[r2SCAN+rVV10] clean Ge/Si(001)-(2×1) surface with three Ge layers on top, reaction Si2H6(g) → SiH3* + SiH3* (dissociative adsorption; the two halves go to the two atoms of one dimer) at whichever two nearby dimer atoms give the lowest path (bare Ge and bare Ge), 2.36 nm² simulation cell: TS bond distance Si-Ge, shorter of the two bonds formed in the reaction = 2.54 Å, distance between Si and Ge at the transition state, the longer of two bonds the reaction forms = 2.67 Å, R(Si-Si) in the transition-state geometry, bond broken = 2.57 Å, lower limit of the transition-state imaginary frequency = 193 cm^-1
[r2SCAN+rVV10] clean strained-Ge (001) surface (2×1, −3.0% in-plane strain), reaction SiH4(g) → SiH3* + H* (dissociative adsorption) at the two atoms of one dimer (bare Ge and bare Ge), 2.41 nm² simulation cell: TS distance between the Si and Ge atoms that become bonded = 2.71 Å, TS distance between the H and Ge atoms that become bonded = 1.67 Å, transition-state interatomic distance of the Si–H bond broken in the reaction = 1.79 Å, lower limit of the transition-state imaginary frequency = 307 cm^-1